First-principles data

BLYP run on CuGaO2 [Pna21], (100) surface, 8.0 Å film finished: ionization potential = 5.1 eV
r2SCAN+rVV10 run on Sn2SSe3 [Pm], sheet, 1 layer (remark: doubtful: it includes the strain energy of another functional's geometry) finished: formation energy = -0.4 eV per atom
DFT (PBEsol) run on TiNbCN [P3m1], (11-20)-oriented surface, slab thickness = 7.4 Å finished: mean distance to the nearest neighbour = 2.057 Å, distance between the film's outermost nuclei = 5.795 Å, shortest distance between two atoms = 1.932 Å
DFT (r2SCAN) run on TaTiNb2O8 [Pmmm] finished: density of states within about 0.4 eV of the Fermi level = 0.458 states/eV per atom, spin polarisation near the Fermi level = 30.46 %, largest spin moment on one atom = 0.473 μB